Simulation summary

At the r2SCAN+rVV10 level, a surface O atom (bonded to 2 Hf, and to Si of the adsorbate; 0.1 Å below the adsorbate-free surface's top heavy atom) beside reacted Si(OEt)4 (split into C6H15O3Si (on Hf and O) and C2H5O (on Hf)) on fluorinated (001) surface of monoclinic HfO2 with a bridging F coverage of 7.6 nm⁻² (adsorbed at a surface density of 0.95 × 10¹⁴ per cm²) (remark: one of several forms of this termination; the surface is metastable, as it has a lower form; other products may be lower) shows a d_min(O–Hf) of 2.15 Å, a largest bond length d(O–Hf) of 2.16 Å and a surface–adsorbate O–Si bond length of 1.64 Å.